a-InGaZnO (In:Ga:Zn = 2:1:3), O atom (neighbours Zn at 1.93 Å (which has 4 O), Zn at 1.95 Å (4 O), Zn at 2.00 Å (4 O), In at 2.22 Å (5 O)), defect-free, quenched sample 5 by HSE06 ΔSCF on r2SCAN geometries (remark: not checked against measurements; a learned potential made the glass) => core-level O 1s binding-energy shift (relative to its element's mean in the defect-free film) -0.28 eV
zb-GaN:Dy with Dy on 4.17% of cation sites, stress-free, one quasi-random Ga46Dy2N48 cell by r2SCAN+rVV10 (remark: not checked against measurements) => lattice constant a 4.521 Å
hexagonal Ti [P6<sub>3</sub>/mmc], point defect Sb<sub>Ti</sub> by DFT-r2SCAN (remark: not checked against measurements) => solution energy (against bulk Sb) -1.34 eV
polar orthorhombic (Pca21) Hf<sub>0.5</sub>Zr<sub>0.5</sub>O<sub>2</sub> with N on 3.12% of the anion sites and compensating vacancies on 1.56% of the O sites, clamped to the polar phase's (111) plane at -2% biaxial strain, in its own lowest orientation, one quasi-random Hf16Zr16O61N2 cell by r2SCAN+rVV10 => effective coordination number of Hf 6.7, mean bond length of Hf 2.120 Å, effective coordination number of Zr 6.7, mean bond length of Zr 2.131 Å, effective coordination number of O 3.4, mean bond length of O 2.125 Å
amorphous indium-zinc oxide (1:5 In:Zn), Zn atom (bonded to 4 O; 3.95 Å from the defect) at interstitial H (charge -1; as H on metal; nearest metals Zn at 1.6 Å, In at 1.9 Å, Zn at 2.2 Å, Zn at 3.1 Å and In at 3.2 Å) by DFT-r2SCAN (remark: not checked against measurements; a learned potential made the glass; usually not the lowest form at this charge; includes a lasting rearrangement of the glass; without the cell's charged background, about 0.2 eV higher per unit of positive charge; with the core hole its sign may differ) => initial-state Zn 1s binding-energy shift (relative to its element's mean in the defect-free film) 0.21 eV, initial-state Zn 1s binding-energy shift (relative to the same atom without the defect) 0.12 eV
α-MoTe<sub>2</sub>, point defect Zn<sub>Mo</sub> by r2SCAN+rVV10 (remark: this charge state isn't settled) => Bader charge of the Zn atom (defect charge +1) 0.43 e, Bader charge of the Zn atom (defect charge 0) 0.40 e, Bader charge of the Zn atom (defect charge -1) 0.46 e, Bader charge of the Zn atom (defect charge -3) 0.59 e
hexagonal La<sub>2</sub>O<sub>3</sub> [P-3m1], N<sub>O</sub>-Al<sub>La</sub>, in its lowest form at each charge by DFT-HSE06 (remark: an unsure charge correction; not checked against measurements) => relaxation volume (charge +4, Fermi level at the valence band top) 10.9 Å³, relaxation volume (charge +4, Fermi level at the conduction band bottom) 14.2 Å³
unmodified cobalt (0001), ordered monolayer of the carboxylic acid C13H23F3O2 (R-COOH → RCOO* + ½ H2, R = 12,12,12-trifluorododecyl), 3.81 molecules per nm², 1 per cell by BEEF-vdW on rev-vdW-DF2 geometries (remark: not checked against measurements; uncertain by about 0.2 μB) => change in the ferromagnetic slab's spin moment on coating 0.0 μB per molecule
the aqueous cleavage of the Si-N bond of Si(CH3)3-NHSiH3 (a cluster model of SiCN) by F⁻ with NH4⁺, 3 further explicit waters, etchant at 1 mol/L, its parts already together, associative path by ωB97M-V/SMD//B3LYP-D4 (remark: this method missed its lab check) => electronic energy of the reactant complex relative to the separated reactants -33.7 kJ/mol, electronic energy of the first transition state relative to the separated reactants (Si-F forms) 21.2 kJ/mol, electronic energy of the intermediate relative to the separated reactants (adduct) -0.7 kJ/mol, electronic energy of the second transition state relative to the separated reactants (Si-N breaks) 5.0 kJ/mol, electronic energy of the product complex relative to the separated reactants -45.7 kJ/mol
an extra Ca atom in amorphous Zr2Al2O7, charge +2, mean over cells by DFT-r2SCAN (remark: a learned potential made the glass) => Bader charge of Ca (at the start of migration) 1.58 e, net spin moment (at the start of migration) 0.0 μB, distance from Ca to its nearest atom (at the start of migration) 2.20 Å, strain energy of the glass (at the start of migration) 2.75 eV
diffusion of the Ta vacancy in bulk WC-type TaN by DFT-PBEsol (remark: not checked against measurements) => migration barrier 1.88 eV
an O vacancy near the interface of Al2O3 on GaN(0001), 1.1 Å into the amorphous Al2O3 from interface 1, the Ga face, (0001), of GaN against Al2O3 by HISS (remark: one site in one model; includes a wider rearrangement of the stack; a lower structure may be missing; the same calculation in HSE06 missed its lab check) => transition level above valence band of GaN (+2/0) 3.02 eV
single Au atom adsorbed on a free-standing 2H-WSe<sub>2</sub> monolayer at +2% biaxial strain by r2SCAN+rVV10 (remark: not checked against measurements) => formation energy when neutral (from fcc Au) 2.86 eV
the reaction CH3* → CH2* + H* on Si-terminated IrSi(011) (axes b < a < c) precovered with 8.9 CH3 per nm², 1.57 nm² cell by r2SCAN+rVV10//rev-vdW-DF2 (remark: the same calculation in rev-vdW-DF2 missed its lab check on clean surfaces' barriers; the layer has a lower arrangement that the search missed) => activation barrier from the adsorbed reactant 0.44 eV, reverse activation barrier from the separately adsorbed products 1.04 eV, energy of the transition state less that on the clean surface, both relative to the gas 0.64 eV
O vacancy near the interface of the (001) face of monoclinic HfO<sub>2</sub> on amorphous SiO<sub>2</sub>, 0.8 Å into the monoclinic HfO2 from interface 2, total charge 0, reaction: among the atoms of the O vacancy + H2, a step that forms Hf-H by DFT-HSE06 (remark: one path at one site in one model; not checked against measurements) => energy of the final state relative to the neutral site alone and H2 in the gas -2.03 eV
a-InGaZnO (In:Ga:Zn = 3:2:1), In atom (with a share of the trapped electrons; neighbours O at 2.11, 2.22 and 2.25 Å; nearest metal In at 2.92 Å; 2.64 Å from the defect) at interstitial H (charge -1; as a hydroxyl; nearest metals Ga at 2.3 Å, Ga at 2.5 Å, In at 2.6 Å, In at 3.1 Å and In at 3.2 Å) by DFT-r2SCAN (remark: such values missed their lab check, which had only other elements; a learned potential made the glass; metals trap two of the electrons, and in HSE06 such forms are almost never as stable as charge +1; includes a lasting rearrangement of the glass) => quadrupole coupling C_Q of ¹¹⁵In -338 MHz, field-gradient asymmetry η 0.32